We ran DFT (r2SCAN) on a Si dangling bond (backed by two N and one O) with added OH near the interface of Si4O5N2 on Si(001) (1.9 Å into the amorphous Si4O5N2 from interface 1) (remark: one site in one model; shallow levels aren't counted; a lower structure may be missing) and found that its thermodynamically stable charge state across the entire band gap of Si is 0.00 e. When a Si dangling bond (backed by three O) with added Cl near the interface of SiO2 on Si(110) (4.3 Å into the amorphous SiO2 from interface 2) is calculated with DFT (r2SCAN) (remark: one site in one model; shallow levels aren't counted; a lower structure may be missing), the thermodynamically stable charge state across the entire band gap of Si is 0.00 e.